Formula & System & Theory & Remark & Coating-induced work function change [eV] \\
\hline
(111) face of bare platinum & ordered monolayer of the amine C18H39N (R-NH2 → RNH2*, R = octadecyl), packing density 4.28 molecules/nm², 2 per supercell & optB88-vdW on rev-vdW-DF2 geometries & this kind of calculation missed its lab check; such changes were mostly too negative; noisy by about 0.05 eV & -3.39 \\
(111) face of bare nickel & ordered monolayer of the phosphonic acid C7H9O3P (R-PO(OH)2 → RPO3H* + ½ H2, R = benzyl), packing density 4.81 molecules/nm², 2 per supercell & optB88-vdW on rev-vdW-DF2 geometries & this kind of calculation missed its lab check; such changes were mostly too negative; noisy by about 0.05 eV & -1.02 \\